Simulation summary

| Crystal | Space group | Functional | Calculated band gap [eV] |
|---|---|---|---|
| trigonal CNbTaTe₂ | P3m1 | HSE06 | 0.0 |